Simulation summary

crystal, symmetry, theory, reflectance at a wavelength of 450 nm [%], reflectance at a wavelength of 550 nm [%], reflectance at a wavelength of 633 nm [%], reflectance at a wavelength of 650 nm [%]
Mg3Ga2, "R-3c, rhombohedral", DFT-r2SCAN, 80, 81, 74, 72
TaCrMnGa, "F-43m, cubic", DFT-r2SCAN, 56, 55, 51, 51
CaLa3In4, "P4/mmm, tetragonal", DFT-r2SCAN, 57, 61, 62, 61
Zr3Ni, "Cmcm, orthorhombic", DFT-r2SCAN, 56, 60, 59, 60
LiThPdGe2, "I-4m2, tetragonal", DFT-r2SCAN, 47, 47, 48, 48
CuInTiSe3, "Cmcm, orthorhombic", DFT-r2SCAN, 37, 43, 47, 47
VNiPt2, I4/mmm, DFT-r2SCAN, 69, 66, 62, 62
SmPdHg, "P-62m, hexagonal", DFT-r2SCAN, 44, 48, 51, 51